Calculated properties

compound & space group & case & functional & remark & result \\
\hline
1,3-diisopropyltriazene adsorbed on α-cristobalite SiO2(101) with 4.9 single silanols per nm² & - & intact molecule, surface coverage 0.61 nm^-2 & r²SCAN+rVV10 & - & total Bader charge summed over the adsorbate atoms, net of nuclear charge 0.11 e; E_vac(after adsorption) − E_vac(before adsorption) -0.59 eV \\
an extra In atom in porous organosilicate glass (SiCOH) with two methyl groups to three Si & - & charge +1, mean over cells' lowest sites & r²SCAN & the glass is a bond-switching model & atoms-in-molecules (AIM) charge on In 0.88 e; net magnetic moment (spin) 0 Bohr magnetons \\
surface reaction CH₃C(CH)NC* + O* ⟶ CH₃C(C)NC* + OH* on the Ni(111) slab & - & - & RPBE//rev-vdW-DF2 & - & transition-state energy relative to the separately adsorbed reactants 1.22 eV \\
electron ionization of gaseous Ir(SiH₃)(CO)₄ with neutral loss of Ir(SiH₃)(CO)₃ to leave CO⁺ and 2 free electrons & - & - & r²SCAN-D4//ωB97X-D3(BJ) & not checked against measurements & thermochemical reaction threshold ΔE(0 K) 15.24 eV \\
an O vacancy with added S near the interface of amorphous Al2O3 on amorphous InGaZnO4 & - & 0.6 Å into the amorphous Al2O3 from interface 1 & r²SCAN & one site in one model; a lower structure may be missing; not checked against measurements & detachment energy of sulfur as a free atom when the Fermi level lies at the conduction band edge of amorphous InGaZnO₄ 1.81 eV \\
hexagonal GaN & - & Ga antisite on the N site (GaN), M_tot = 0 μ_B at q = +4, M_tot = 1 μ_B at q = +3 & DD-r²SCAN + one-dimensional multiphonon theory with HSE06 coupling & one charge is never the lowest (negative U); from an extrapolated curve; other routes probably dominate; such values missed their lab check badly, and real capture can be far faster & direct NMP electron capture cross section, 300 K, charge state +4 9.1e-24 cm² \\
gamma-ZrH & - & r²SCAN geometry & r²SCAN + Boltzmann transport with a constant mean free path & this method missed its lab check; the mean Hall coefficient's sign depends on the scattering that is assumed; the bands' parts of the mean Hall coefficient nearly cancel, so unequal scattering could change even its sign; so anisotropic that a polycrystal's value can lie far from the mean & low-field ordinary Hall constant at 295 K for a field applied along the a direction (positive if hole-like) -1.02 ×10⁻¹⁰ m³/C; low-field ordinary Hall coefficient RH at 295 K for B ∥ c 1.69 ×10⁻¹⁰ m³/C; ordinary Hall coefficient R0 in the weak-field limit at 295 K, averaged over directions (negative for electron-like carriers) -0.118 ×10⁻¹⁰ m³/C \\
the gas-phase dissociative ionization e⁻ + SnMe3(O2CH) → SnMe3 + O2CH⁺ (rearranged) + 2 e⁻ & - & - & ωB97M-V//ωB97X-D3(BJ) & not checked against measurements & thermochemical reaction threshold ΔE(0 K) 11.77 eV \\
GaF3(01-12) at its fivefold site & - & reaction GaI2* + F* → Ga vacancy + GaFI2(g) at a top Ga atom (originally bonded to 5 F), 2.01 nm² cell & RPBE//r²SCAN+rVV10 & not checked against measurements; a state may be metastable & energy to desorb the etch product 0.59 eV \\
gaseous Si(OMe)4 & - & name: tetramethoxysilane & ωB97M-V//ωB97X-D3(BJ) & - & energy change of the cation on relaxation from the neutral geometry -0.75 eV \\
interstitially incorporated Bi in amorphous Al₂O₃ & - & charge state +2, EF at midgap, averaged over the lowest-energy site of each cell & r²SCAN+rVV10 on r²SCAN geometries & not checked against measurements; a learned potential made the glass & solution energy with respect to elemental bulk Bi 2.97 eV; solution energy relative to a free bismuth atom 0.43 eV \\
2H-WSe₂ & - & substitutional K on the W site (KW) & HSE & - & (-/2-) double acceptor level above the valence band 0.87 eV; (-/2-) double acceptor level below the conduction band 0.64 eV \\
Hf(N(CH3)2)2(NH3)Cp adsorbed on Hf/N-terminated HfN(100) & - & - & r²SCAN+rVV10//rev-vdW-DF2 & the same calculation in rev-vdW-DF2 missed its lab check; the program warned about an electronic state & formation energy w.r.t. Hf(s) + CH₄(g) + NH₃(g) + H₂(g) 5.35 eV \\
H-terminated Si₀.₅Ge₀.₅(100)-(2×1) (one H per dimer atom) & - & reaction Si-H* + Si2H6 → Si-SiH2(SiH3)* + H2, supercell area of 1.22 nm² & r²SCAN+rVV10 & one random arrangement of the alloy; other bonds change too & H-H separation at the saddle point (bond formed in the reaction) 0.81 angstrom; Si-Si separation at the saddle point (bond formed in the reaction) 3.73 angstrom; Si-H interatomic distance at the TS geometry (shorter of two bonds broken in the reaction) 2.06 angstrom; silicon–hydrogen distance in the transition state for the longer of the two such bonds broken in the reaction 2.32 angstrom; TS imaginary frequency (lower bound) 347 cm⁻¹ \\
fragmentation of adsorbed C₂H₅ into CH₃ and CH₂ adspecies on Si-terminated Mo₅Si₃(110) & - & - & rev-vdW-DF2 & - & r‡(C–C), breaking bond 2.08 angstrom; magnitude of the imaginary vibrational wavenumber at the saddle point, slab kept rigid 632 cm⁻¹; net charge on the adsorbate at the saddle point (Bader partitioning) -0.70 e; ZPE difference between transition state and initial state -0.14 eV \\
Cu & Fm-3m & under a constant hydrostatic tension of 2 GPa, in tension along [100], other stresses relaxed, stress and strain counted from the hydrostatic state & r²SCAN & past the first instability in r2SCAN & min. phonon freq. (12.5% tensile strain, small-supercell q-points, excl. Γ acoustic modes, imaginary if < 0) 1.69 THz; min. phonon freq. (15% tensile strain, small-supercell q-points, excl. Γ acoustic modes, imaginary if < 0) 1.21 THz; min. phonon freq. (22.5% tensile strain, small-supercell q-points, excl. Γ acoustic modes, imaginary if < 0) -1.46 THz; min. phonon freq. (30% tensile strain, small-supercell q-points, excl. Γ acoustic modes, imaginary if < 0) -2.15 THz \\
single indium adatom on a bare InAs(110) surface & - & - & transition-state theory on PBEsol with r²SCAN+rVV10's prefactor & the same calculation in r2SCAN+rVV10 missed its lab check on barriers & jump rate per path along the easiest diffusion direction at 25 °C 2.3e+07 s⁻¹; jump rate per path along the easiest diffusion direction at 100 °C 2.1e+08 s⁻¹; jump rate per path along the easiest diffusion direction at 250 °C 2.6e+09 s⁻¹; jump rate per path along the easiest diffusion direction at 400 °C 1e+10 s⁻¹ \\
amorphous In-Ga-Zn-O (In:Ga:Zn = 2:1:1) & - & In atom (bonded to 6 O; to 4 O without the defect; 3.04 Å from the defect) at interstitial H (charge -1; as a hydroxyl; nearest metals Zn at 2.3 Å, In at 2.6 Å, In at 2.7 Å, In at 3.0 Å and In at 3.0 Å) & r²SCAN & such values missed their lab check, which had only other elements; a learned potential made the glass; it may ionize in a larger cell; metals trap two of the electrons, and in HSE06 such forms are almost never as stable as charge +1 & ¹¹⁵In NQCC (C_Q) -177 MHz; quadrupolar asymmetry 0.50 \\
rutile-structured TiO₂ with 2 gallium substituted for titanium and 1 missing oxygen atom per 8 formula units & - & coherent (110) epitaxy on SnO₂, most stable of the configurations tested, P1, ideal rutile setting with a ≤ b & LDA & the same calculation in r2SCAN+rVV10 missed its lab check; for one orientation of the dopants; the cell is polar, so this may be a frozen ferroelectric's response; r2SCAN+rVV10 missed a lab check of how strain shifts anatase's soft mode; undoped rutile TiO2 comes out much too soft & soft-mode frequency ωs in the a direction 67 cm⁻¹; soft-mode frequency along the b axis 67 cm⁻¹; soft-mode wavenumber along c 67 cm⁻¹; relative weight of the soft mode in the phonon part of the permittivity (E ∥ a) 0.22; fraction of the b-axis ionic permittivity due to the soft mode 0.33; ratio of the soft-mode dielectric strength to the ionic permittivity along c 0.13 \\
1,3-CHD* → cyclo[CH₂CHCHCHCHCH]* + H* on the Rh(111) surface & - & chd: 1,3-cyclohexadiene & r²SCAN+rVV10//rev-vdW-DF2 & not checked against measurements; the slab's lower magnetic state isn't used & reaction energy for separately adsorbed reactants and products -0.73 eV \\
gas-phase dissociative electron attachment e⁻ + YCl3(NHMe2) → YCl2(NHMe2)⁻ + Cl & - & - & ωB97M-V//ωB97X-D3(BJ) & not checked against measurements & thermochemical reaction threshold ΔE(0 K) 5.04 eV \\
amorphous In-Ga-Zn-O (In:Ga:Zn = 4:1:1) & - & O atom (bonded to 1 In, 1 Ga and 1 Zn at 1.88 to 2.14 Å), defect-free, melt-quenched sample 2 & r²SCAN with semicore states & such values missed their lab check; a learned potential made the glass & C_Q (e²qQ/h) of ¹⁷O 3.87 MHz \\
Ni3Si & Pm-3m & - & GGA-PBEsol & not checked against measurements & ballistic-limit conductance per cross-sectional area, current crossing the (001) plane 0.258 ×10¹⁵ S/m²; ballistic-limit conductance per cross-sectional area, current crossing the (110) plane 0.290 ×10¹⁵ S/m²; ballistic-limit conductance per cross-sectional area, current crossing the (111) plane 0.294 ×10¹⁵ S/m²; orientation-averaged ballistic conductance per unit area 0.285 ×10¹⁵ S/m² \\
InGaZnO₄:Si (R3m) at a doping concentration of 4.9×10²⁰ cm⁻³ (4% of In replaced) & - & host crystal with unmixed Ga and Zn layers at its undoped r2SCAN lattice constants, regularly spaced neutral dopants, without spin-orbit effects & LAK on r²SCAN geometries & the same calculation in HSE06 missed its lab check & Fermi energy referenced to the VBM 2.691 eV; increase in the optical gap ΔEg,opt 0.715 eV; electron optical mass 0.362 m_e; unscreened free-carrier plasma energy 1.37 eV \\